1. DyPtGe (No. 62): r²SCAN mean Bader atomic volume of dysprosium 15.7 Å3, mean Bader atomic volume of platinum 24.4 Å3, mean Bader atomic volume of germanium 17.6 Å3
2. GaTi2V2Se8 (Imm2): r²SCAN largest sphere-integrated spin magnetisation 1.90 μB, relative energy of the lowest-lying non-altermagnetic spin structure (lowest altermagnet taken as zero) -161 meV per magnetic atom
3. TmMgIn (No. 189): r²SCAN N_5d(EF) of Tm in states/(eV·Tm atom) 0.24, N_5s(EF) of In in states/(eV·In atom) 0.002, N_5p(EF) of In in states/(eV·In atom) 0.093
4. Ta5MoMn4 (No. 123): r²SCAN mean Bader atomic volume of tantalum 14.8 Å3, mean Bader atomic volume of molybdenum 16.9 Å3, mean Bader atomic volume of manganese 14.0 Å3